Computed values

crystal & space group & case & method & remark & result & experimental value \\
\hline
OsFe$_{2}$Pt & P4/mmm, #123 & - & SevenNet-l3i5 (machine-learned potential) & doubtful: it relaxed to a cell whose proportions differ from the given one's by over 8% & VRH shear modulus G 36.14 GPa; VRH-averaged elastic modulus E 103.6 GPa; maximum zone-centre phonon frequency ω$_{max}$ of the modelled cell 278.0 cm-1; Poisson's ratio ν$_{H}$ in the Hill approximation 0.433; longitudinal sound velocity v$_{l}$ (polycrystalline) 4.477 km/s; polycrystalline transverse sound velocity 1.534 km/s & - \\
Al$_{8}$As$_{7}$Sb & Pm, #6 & - & PET-OMat-S (machine-learned potential) & - & VRH shear modulus G 38.43 GPa; VRH-averaged elastic modulus E 96.43 GPa; Poisson's ratio ν$_{H}$ in the Hill approximation 0.255; Vickers hardness (empirical model) 5.802 GPa; longitudinal sound velocity v$_{l}$ (polycrystalline) 5.633 km/s; polycrystalline transverse sound velocity 3.232 km/s & - \\
cesium strontium iodide & Pm$\bar{3}$m, #221 & - & SevenNet-0+D3(BJ) (machine-learned potential) & - & VRH shear modulus G 4.77 GPa; VRH-averaged elastic modulus E 12.87 GPa; elastic stiffness constant C$_{11}$ 32.96 GPa; elastic stiffness constant C$_{12}$ 4.58 GPa; elastic stiffness constant C$_{44}$ 1.81 GPa; Poisson's ratio ν$_{H}$ in the Hill approximation 0.347 & - \\
InAlO$_{3}$ & R$\bar{3}$c, #167 & - & MACE-MPA-0 (machine-learned potential) & - & VRH shear modulus G 49.84 GPa; VRH-averaged elastic modulus E 136.6 GPa; elastic stiffness constant C$_{11}$ 288.2 GPa; elastic stiffness constant C$_{12}$ 233.2 GPa; elastic stiffness constant C$_{13}$ 80.21 GPa; elastic stiffness constant C$_{33}$ 262.4 GPa & - \\
Li$_{2}$CdMn$_{3}$O$_{8}$ & R$\bar{3}$m, #166 & - & MACE-MPA-0 (machine-learned potential) & - & VRH shear modulus G 45.88 GPa; VRH-averaged elastic modulus E 118.2 GPa; elastic stiffness constant C$_{11}$ 226.2 GPa; elastic stiffness constant C$_{12}$ 83.35 GPa; elastic stiffness constant C$_{13}$ 35.33 GPa; elastic stiffness constant C$_{33}$ 128.4 GPa & - \\
AuInSn2 & P-3m1 & - & PET-OMat-S (machine-learned potential) & - & VRH shear modulus G 6.77 GPa; VRH-averaged elastic modulus E 18.87 GPa; elastic stiffness constant C$_{11}$ 44.09 GPa; elastic stiffness constant C$_{12}$ 33.36 GPa; elastic stiffness constant C$_{13}$ 25.03 GPa; elastic stiffness constant C$_{33}$ 28.05 GPa & - \\
α-NaFeO2-type SrHfN$_{2}$ & - & - & PET-OMat-S (machine-learned potential) & - & VRH shear modulus G 110.2 GPa; VRH-averaged elastic modulus E 265.9 GPa; elastic stiffness constant C$_{11}$ 312.1 GPa; elastic stiffness constant C$_{12}$ 79.94 GPa; elastic stiffness constant C$_{13}$ 63.82 GPa; elastic stiffness constant C$_{33}$ 321.6 GPa & - \\
NiCu2 & Fm-3m & - & RPBE & - & VRH shear modulus G 2.66 GPa; VRH-averaged elastic modulus E 7.91 GPa; elastic stiffness constant C$_{11}$ 126.0 GPa; elastic stiffness constant C$_{12}$ 124.0 GPa; elastic stiffness constant C$_{44}$ 4.97 GPa; Poisson's ratio ν$_{H}$ in the Hill approximation 0.489 & - \\
ScAlGa$_{2}$O$_{6}$ & R3, #146 & - & MACE-MPA-0 (machine-learned potential) & - & VRH shear modulus G 85.07 GPa; VRH-averaged elastic modulus E 222.2 GPa; elastic stiffness constant C$_{11}$ 336.0 GPa; elastic stiffness constant C$_{12}$ 155.5 GPa; elastic stiffness constant C$_{13}$ 113.0 GPa; elastic stiffness constant C$_{33}$ 295.9 GPa & - \\
lanthanum arsenide & P6$_{3}$/mmc, #194 & started as NiAs type & r2SCAN meta-GGA & - & VRH shear modulus G 36.28 GPa; VRH-averaged elastic modulus E 91.87 GPa; relative energy (rocksalt phase = 0) 207.6 meV per atom & - \\
HfTi$_{5}$C$_{3}$N$_{3}$ & Cm, #8 & - & PET-MAD-S 1.6 (machine-learned potential) & - & VRH shear modulus G 176.6 GPa; VRH-averaged elastic modulus E 431.6 GPa; Poisson's ratio ν$_{H}$ in the Hill approximation 0.223; longitudinal sound velocity v$_{l}$ (polycrystalline) 8.593 km/s; polycrystalline transverse sound velocity 5.134 km/s; θ$_{D}$^el 778.9 K & - \\
Hg$_{4}$CdSeTe$_{4}$ & R3m, #160 & - & PET-OMAD-S (machine-learned potential) & - & VRH shear modulus G 11.90 GPa; VRH-averaged elastic modulus E 32.62 GPa; elastic stiffness constant C$_{11}$ 62.72 GPa; elastic stiffness constant C$_{12}$ 33.93 GPa; elastic stiffness constant C$_{13}$ 29.35 GPa; elastic stiffness constant C$_{33}$ 67.32 GPa & - \\
Fe$_{3}$CoNi & Fmm2, #42 & - & MEAM (force field) & - & VRH shear modulus G 67.14 GPa; VRH-averaged elastic modulus E 180.0 GPa & - \\
Sc$_{3}$YAlN$_{5}$ & R3m, #160 & - & MACE-MPA-0 (machine-learned potential) & - & VRH shear modulus G 131.6 GPa; VRH-averaged elastic modulus E 321.2 GPa; elastic stiffness constant C$_{11}$ 369.6 GPa; elastic stiffness constant C$_{12}$ 113.9 GPa; elastic stiffness constant C$_{13}$ 84.77 GPa; elastic stiffness constant C$_{33}$ 419.0 GPa & - \\
MgB2F8 & P-3m1 & - & SevenNet-0+D3(BJ) (machine-learned potential) & - & VRH shear modulus G 19.91 GPa; VRH-averaged elastic modulus E 48.01 GPa; elastic stiffness constant C$_{11}$ 93.17 GPa; elastic stiffness constant C$_{12}$ 30.47 GPa; elastic stiffness constant C$_{13}$ 18.00 GPa; elastic stiffness constant C$_{33}$ 16.97 GPa & - \\
γ-germanium nitride & Fd$\bar{3}$m, #227 & - & PET-OMat-S (machine-learned potential) & - & VRH shear modulus G 159.2 GPa; VRH-averaged elastic modulus E 381.0 GPa; elastic stiffness constant C$_{11}$ 351.1 GPa; elastic stiffness constant C$_{12}$ 138.8 GPa; elastic stiffness constant C$_{44}$ 208.8 GPa; Poisson's ratio ν$_{H}$ in the Hill approximation 0.197 & shear modulus 141 GPa (γ, spinel, nanoindentation) \\